First-principles data

Calculations on TiMoGe (R3m) with PBEsol yield a V/N of 16.1 Å3/atom. Calculations on BN (Fmm2) (biaxial ε∥ = +3%, (010) plane) with rev-vdW-DF2 yield an a-axis lattice constant of 2.589 angstrom, a b-axis length of 6.584 angstrom, a c-axis length of 4.477 angstrom, a theoretical density of 2.160 g/cm^3, an average nearest-neighbour interatomic distance of 1.493 angstrom and a shortest B nearest-neighbour distance of 1.493 angstrom. Experiment gives unstrained BN (phase not stated) a density of 2.27 g/cm³ (theoretical full density, non-cubic form).